Within r²SCAN+rVV10, TeSe (space group P2$_1$2$_1$2$_1$) is found to have a hole mass (along a) of 0.59 m_e, a hole mass (along c) of 1.6 m_e and a hole mass (along b) of 2.2 m_e.
Nb$_5$Ba$_6$S$_{17}$ (space group P1) was studied in r²SCAN+rVV10, where its hole mass (at 7° from [111]) equals 1.0 m_e, its hole mass (at 20° from [10−1]) equals 2.9 m_e and its hole mass (at 11° from [01−1]) equals 4.3 m_e.
Within r²SCAN, Sr2AgO2Cl (space group R-3m) is found to have a hole mass (in the ab plane) of 4.9 m_e.
Fe$_2$NiCl$_8$ (space group C2/m) was studied in r²SCAN+U+rVV10, where its hole mass (along b) equals 6.3 m_e, its hole mass (at 11° from [10−1]) equals 9.6 m_e and its hole mass (at 29° from [101]) equals 28 m_e.
NpH$_4$I$_5$ (space group P1) was studied in r²SCAN+rVV10, where its hole mass (at 11° from b) equals 8.8 m_e and its hole mass (at 20° from [101]) equals 25 m_e.
Within r²SCAN+rVV10, C$_6$H$_4$BrCu$_2$N$_5$ (space group Cc) is found to have a hole mass (along c) of 2.2 m_e, a hole mass (along b) of 9.4 m_e and a hole mass (normal to the bc plane) of 38 m_e.
Within r²SCAN, CaYF5 (space group C2/c) is found to have a hole mass (at 22° from a) of 2.1 m_e, a hole mass (at 13° from [101]) of 4.6 m_e and a hole mass (along b) of 8.8 m_e.
TiAg$_2$RbF$_8$ (space group P$\bar{1}$) was studied in r²SCAN, where its hole mass (at 3° from [1−11]) equals 4.3 m_e and its hole mass (at 28° from [111]) equals 11 m_e.
Bi$_4$RuBr$_2$ (space group C2/m) was studied in r²SCAN+rVV10, where its hole mass (along b) equals 1.1 m_e.
Within r²SCAN+U, MoYNa$_2$F$_8$ (space group P2/m) is found to have a hole mass (along a) of 5.7 m_e.
PbFe$_2$Se$_4$O$_{12}$ (space group P1) was studied in r²SCAN+U, where its hole mass (at 20° from the normal to the ab plane) equals 1.7 m_e, its hole mass (at 23° from [1−10]) equals 3.5 m_e and its hole mass (at 6° from [110]) equals 8.3 m_e.
Within r²SCAN+U, MnPO$_4$F (space group P$\bar{1}$) is found to have a hole mass (at 25° from the normal to the ac plane) of 2.0 m_e, a hole mass (at 8° from [11−1]) of 3.8 m_e and a hole mass (at 19° from the normal to the bc plane) of 13 m_e.